First-principles data

We ran SCAN+rVV10 on Ga3B2P3Sb2 (#160) (-0.5% biaxial strain parallel to (0001)) and found that its electronic DOS in a window of about ±0.2 eV centered on the Fermi energy is 0.110 states/eV per atom.
We ran DFT-PBEsol on ReNi5 (#189) and found that its ΔE_f is 0.0 eV/atom.
When Zr2TeSe (#74) is calculated with DFT (LDA), the ΔE_f is -1.1 eV/atom.
We ran HSE06+D3 on HfZrS3Se (#6) and found that its volume is 24 A^3/atom.
When Mg2Hf2Pd (I4/mmm) is calculated with DFT-PBEsol, the calculated band gap E_g is 0.0 eV.
When ruthenium monoaluminide (#141) (with the lattice vectors of RuPt) is calculated with r2SCAN+SOC, the electronic DOS in a window of about ±0.2 eV centered on the Fermi energy is 1.092 states/eV per atom and the average Fermi velocity is 2.882 10⁵ m/s.
We ran HISS on MgHfZnGa (#47) and found that its softest optical mode frequency at q = 0 (negative if unstable) is 123.1 1/cm.
When TaWPt6 (#187) is calculated with hybrid DFT (HSE06), the volume is 15 A^3/atom.